Simulation summary

At the r²SCAN+rVV10 level, a C dangling bond on a top-layer C_Si antisite back-bonded to three C atoms near the polar-face SiO2/4H-SiC interface (model 4) (0.9 Å into the 4H-SiC from interface 1, the Si face, (0001), of 4H-SiC against SiO2, total charge 0, reaction: C-H + H′2 → C-H′ + HH′) (remark: one path at one site in one model; the same calculation in HSE06 missed its lab check) shows an energy of the initial state with respect to a lone neutral passivated site and a free H2 molecule of 0.03 eV, a saddle-point energy measured from the neutral passivated site and a gas-phase H2 molecule at infinite separation of 4.19 eV and an energy of the reaction end point, taking the isolated charge-neutral passivated site plus H2(g) as zero of 0.03 eV.